DFT (LDA) predicts that the (10-10) facet of rhombohedral BiInO2 (R-3m, rhombohedral) (8.7 Å film) has a work function of 3.93 eV.
r2SCAN+rVV10 predicts that a neutral Ag vacancy in a sheet of AgCoCl3 (20-atom cell) (remark: not the ground state) has a work function of 6.72 eV.
DFT-PBEsol gives the (001) facet of tetragonal AuTi2 (I4/mmm, tetragonal) (5.6 Å film) a work function of 4.15 eV.
DFT-PBEsol gives the (100) facet of tetragonal Al4CuNiRu2 (I4mm, tetragonal) (6.0 Å film) a work function of 4.81 eV.
HISS predicts that the (101) facet of tetragonal InCo2Nb2 (P4/mbm, tetragonal) (7.0 Å film) has a work function of 3.62 eV.
optB86b-vdW predicts that a (001) film of TiTaSn (about 7 Å thick, with Pb for the outermost Sn) has a work function of 4.10 eV.
DFT-r2SCAN predicts that the (100) facet of tetragonal CoRuCaSi2 (I-4m2, tetragonal) (10.0 Å film) has a work function of 4.20 eV.
DFT-HSE06 gives the (001) surface of Ta5Mo2 (C2/m) (7.2 Å film) a work function of 3.70 eV.
DFT-r2SCAN predicts that the (100) facet of tetragonal NiHfSi2 (P4/nmm, tetragonal) (11.0 Å film) has a work function of 4.43 eV.
DFT-r2SCAN gives the (010) surface of BaCu2Ga5 (Immm) (7.1 Å film) (remark: doubtful) a work function of 3.65 eV.
EV93 gives a film, in (100) orientation, of SnRuCa (about 9 Å thick (on the ordered crystal's own axes)) a work function of 3.14 eV.
DFT-HSE06 gives the (010) facet of orthorhombic NiPtCo4Fe4 (Amm2, orthorhombic) (5.4 Å film) a work function of 4.30 eV.
SCAN+rVV10 gives the (110) facet of tetragonal ordered MgZr0.5Ti0.5 (P4mm, tetragonal) (4.2 Å film) a work function of 3.52 eV.
DFT-PBEsol gives the (100) facet of monoclinic La4BBrCl4 (C2/m, monoclinic) (8.6 Å film) a work function of 2.90 eV.
DFT-PBEsol gives the (100) facet of tetragonal NbYSi (I4/mmm, tetragonal) (3.9 Å film) a work function of 3.43 eV.
DFT-PBEsol gives the (001) facet of tetragonal CrW2 (I4/mmm, tetragonal) (13.7 Å film) a work function of 4.34 eV.
AM05 gives the (110) facet of tetragonal Al3ZnNi4 (P4/mmm, tetragonal) (6.1 Å film) a work function of 4.54 eV.
DFT-PBEsol gives the (11-20) facet of rhombohedral CoFeLa2O6 (R-3, rhombohedral) (8.2 Å film) a work function of 4.68 eV.
DFT-HSE06 gives the (11-20) facet of rhombohedral In2Ti2N (R-3m, rhombohedral) (9.4 Å film) a work function of 3.62 eV.
DFT-r2SCAN gives the (10-10) facet of hexagonal GaPt2La (P63/mmc, hexagonal) (15.2 Å film) a work function of 3.62 eV.
DFT-HSE06 predicts that a film, in (101) orientation, of CoNb2 (about 10 Å thick, with Mn for the outermost Co) has a work function of 4.17 eV.
DFT-PBEsol predicts that the (110) surface of TaNbWMo (P4mm) (9.0 Å film) has a work function of 4.68 eV.
SG4 predicts that the (100) facet of orthorhombic InBaP (Pnma, orthorhombic) (15.2 Å film) has a work function of 3.37 eV.
DFT-HSE06 gives the (11-20) facet of rhombohedral Au3RbSi (R3m, rhombohedral) (17.0 Å film) (remark: doubtful) a work function of 3.09 eV.